{"compound": "tetragonal AgHg₂GaS₄ (110) surface", "space_group": "I4̄2m", "system": "terminated by AgGaS₂ over S, from the bulk band edges", "method": "HSE06", "ionization energy [eV]": 6.2}